DFT results

Ti₄MoIr₃ (I4/mmm), (100) slab, 6.6 Å film by LDA → DOS within ~0.2 eV of EF 0.859 states/eV per atom